First-principles data

We ran r²SCAN+rVV10 on a surface Si atom (bonded to 3 N and Cl; 1.8 Å below the surface's top heavy atom; one of 9 alike) of β-Si3N4(0001) with 6.0 Cl and 6.0 NH per nm² and found that its shortest bond length Si-N is 1.69 Å, its longest bond length Si-N is 1.73 Å and its bond length Si-Cl is 2.07 Å.